Simulation summary

Compound; Space group; Case; Theory; Average outward movement of the atoms coordinating the defect site [Å]; Displacement d_max of the most displaced host atom [Å]
Sn7Si; P-43m; neutral Sn vacancy (next to 1 Si and 3 Sn), 32-atom cell; GGA-PBE; -0.604; 0.686
InNi₂Sc₂; P4/mbm; Sc_In⁰, 30-site supercell; GGA-PBEsol; 0.029; 0.114
SnGe4; Cm; neutral Sn vacancy, 30-atom cell; GGA-PBEsol; -0.514; 0.603
HfS₈Sn₃; R3̄m; Vac_S⁰ (next to 1 Hf and 2 Sn), 24-site supercell; GGA-PBE; 0.160; 0.522